Simulation summary

We ran r2SCAN+D3(BJ) on the (100) surface plane of Mg4CuZn (space group I422, No. 97) (film thickness 6.5 Å) (remark: doubtful) and found that its N(E) within ~0.2 eV of EF is 0.398 states/eV per atom. We ran LDA (VWN) on the (110) surface plane of NbPd2 (space group I4/mmm, No. 139) (film thickness 4.7 Å) and found that its N(E) within ~0.2 eV of EF is 0.951 states/eV per atom.